## CO* → C* + O* on Ru(0001)
RPBE//rev-vdW-DF2 results
energy barrier for the surface reaction from the adsorbed initial state: 2.42 eV
transition-state energy relative to the gas-phase reactant: 0.77 eV